DFT results

Task: estimate the WC result for a neutral vacant arsenic site (next to 1 Ga and 3 In) in ordered In$_{0.8}$Ga$_{0.2}$As in Cm, no. 8 (30-atom host supercell) (remark: doubtful).
Answer: net spin moment of the cell 0.302 μB and largest spin moment on one atom 0.082 μB

Q: What does r²SCAN+SOC give for TiRuO$_4$(100) in P$\bar{4}$2$_1$m, no. 113 (9.3-Å-thick slab) (remark: doubtful: it includes the strain energy of another functional's geometry)?
A: The surface energy is 1.37 J/m2.